a-Sb-Se-Ge (34 at.% Se and 20 at.% Ge, balance Sb) | r2SCAN with HSE06's shift (remark: a learned potential made the glass; this method failed a lab check: Tauc gap, between like materials) | computed Tauc band gap 0.372 eV